{"compound": "tetragonal Cu6ScSi2 (112)", "space_group": "P4/mmm", "method": "r2SCAN", "work function [eV]": 4.67}
{"compound": "monoclinic Ta3YO9", "space_group": "P21/m", "method": "DD-RSH-CAM with spin-orbit coupling", "computed band gap [eV]": 5.95}
{"compound": "HoTeI", "space_group": "Pmmn", "method": "r²SCAN+D4", "density [g/cm³]": 6.08, "energy above competing phases [meV/atom]": 4}
{"compound": "tetragonal AlPd2MgLa", "space_group": "P4/nmm", "method": "r2SCAN", "net moment [μB/atom]": 0.00}
{"compound": "hexagonal U3KO9", "space_group": "P6/mmm", "method": "r2SCAN", "remark": "the magnetic order is undecided", "largest atomic moment [μB]": 0.30, "magnetisation [T]": 0.05, "size of the spin polarisation at Fermi level [%]": 100, "lead of parallel spins over the best other order [meV per magnetic atom]": 1}
{"compound": "tetragonal LaRbSe4", "space_group": "P4/nbm", "method": "r²SCAN+rVV10", "binding energy of a hydrogen-like donor [meV]": 134.4, "orbital radius of a hydrogen-like donor [Å]": 5.9, "static permittivity that screens a point charge": 9.2}
{"compound": "orthorhombic In2MgCu2S5", "space_group": "C2221", "method": "HSE06", "computed band gap [eV]": 1.60}
{"compound": "tetragonal SnMgCuAgTe4", "space_group": "I-4", "method": "HSE06", "computed least direct gap [eV]": 0.87, "computed band gap with spin-orbit coupling [eV]": 0.64}
{"compound": "tetragonal SnZnCuAgTe4", "space_group": "I-4", "system": "non-spin-polarized", "method": "r2SCAN", "volume [Å³/atom]": 30.4}
{"compound": "6H-barium ruthenate (0001)", "space_group": "P63/mmc", "method": "r2SCAN", "surface energy [J/m2]": 1.29}
{"compound": "tetragonal Sr2GaTaO6 (strontium gallium tantalate)", "space_group": "I4/m", "system": "point defect V_O", "method": "the study of a defect (r²SCAN, against HSE06's band edges)", "defect's formation energy in mid-gap, under the growth that favours it [eV]": 0.75}
{"compound": "wurtzite indium phosphide", "system": "point defect Zn_In", "method": "a hydrogen-like model (on r²SCAN's band mass)", "remark": "a hydrogen-like estimate", "defect's deepest level, from the nearer band edge [eV]": 0.06, "dopant acceptor level above the valence-band top [eV]": 0.06}